Q: What does HSE03 give for TlBiTe2 (R-3m)?
A: The calculated smallest direct gap is 0.694 eV.

Task: estimate the PBEsol result for a (010)-oriented surface of orthorhombic Fe3Co intermetallic (Cmmm) (4.0 Å film).
Answer: density of states within about 0.2 eV of the Fermi level 1.012 states/eV per atom, spin polarisation near the Fermi level -44.18 % and largest spin moment on one atom 2.619 μB

Task: estimate the LDA result for a (10-10)-oriented surface of wurtzite zinc monoselenide (P6_3mc) (6.9 Å film).
Answer: calculated band gap 1.8 eV
As measured, bulk ZnSe (wurtzite, P63mc) has a band gap of 2.8 eV (0 K, direct).

Q: What does MACE-MPA-0 (machine-learned potential) give for ScVNi3N5 (Amm2)?
A: The highest zone-centre vibration of the computed cell is 718.6 cm⁻¹ and the energy of mixing from ScV4N5 and ScNi4N5 in the P4/mmm structure is -76.17 meV/atom.

Task: estimate the PBEsol result for Pt at the Rh position (12-fold site) in trigonal rhodium silicide Rh3Si2 (P-3m1) (1 in 18).
Answer: density of states within about 0.4 eV of the Fermi level 0.222 states/eV per atom

Task: estimate the HSEsol result for Y3InP2N2 (P4/mmm).
Answer: calculated band gap 0.0 eV

Task: estimate the PBE+D3(BJ) result for Sn3SeS5 (R3).
Answer: volume 23 Å³ per atom

Task: estimate the PW91 result for a (010)-oriented surface of orthorhombic Ge5Si (Imm2) (6.1 Å film, hydrogen-capped).
Answer: calculated band gap 1.4 eV

Task: estimate the PBEsol result for monoclinic Mg2ZnAl2Si3N8 (Pm).
Answer: formation energy -1.1 eV per atom

Task: estimate the PBEsol result for monoclinic LiAsSe2 (C2/m) (remark: without LO-TO splitting).
Answer: highest zone-center phonon frequency 263 cm⁻¹

Task: estimate the PBEsol result for the (100) surface of SnO2 (I4/m) (5.3 Å film).
Answer: electron affinity 6.7 eV
Experimentally, SnO2 (phase not stated) has an electron affinity of 4.3 eV (conduction band minimum relative to vacuum).

Q: What does PBE give for the (10-10) surface of hcp Cu (P63/mmc) (13.1 Å film)?
A: The density of states within about 0.2 eV of the Fermi level is 0.335 states/eV per atom.

Q: What does LDA give for a 2D sheet of triclinic MoTe4Br (P-1) (1 layer)?
A: The ionization potential is 5.3 eV.

Task: estimate the LDA result for ZrGe2Si3N8 (C2/m).
Answer: mean electron effective mass 0.35 electron masses

Task: estimate the LDA result for Al at the Cu position in tetragonal tin copper oxide SnCuO2 (P4mm) (1 in 8).
Answer: density of states within about 0.4 eV of the Fermi level 0.311 states/eV per atom

Task: estimate the PBE result for orthorhombic Fe5Ni intermetallic (Cmmm).
Answer: lattice constant a 4.025 Å, lattice constant b 12.06 Å, lattice constant c 2.874 Å, density 8.044 g/cm³, mean distance to the nearest neighbour 2.464 Å and shortest distance between two atoms 2.459 Å